Computed values

HSE06-D3(BJ)//r2SCAN+rVV10 run on Si(100)-(2×1), with one Cl on each dimer atom, reaction Cl* + SiMe3(NMe2) → NMe2* + SiMe3Cl (SiMe3(NMe2) = (dimethylamino)trimethylsilane), 1.18 nm² cell (remark: r2SCAN+rVV10 missed its lab check on barriers; a higher saddle may lie on the way) finished: reaction barrier from the adsorbed state = 1.85 eV, E_TS − E(separated reactants) = 1.36 eV
RPBE//r2SCAN+rVV10 run on α-cristobalite SiO2(101) slab terminated with Cl at an areal density of 4.9 nm⁻², etch step (*O)3SiCl + HF(g) + HF(g) → (*O)3SiF + HCl(g) + HF(g) (HF replacing Cl, with a second HF as the proton's relay), simulation cell of 1.63 nm² (remark: r2SCAN+rVV10 missed its lab check on barriers) finished: activation energy E_a with respect to the adsorbed reactant state = 1.18 eV, relative TS energy (separated reactants = 0) = 1.18 eV, E(TS) − E(adsorbed products) = 1.70 eV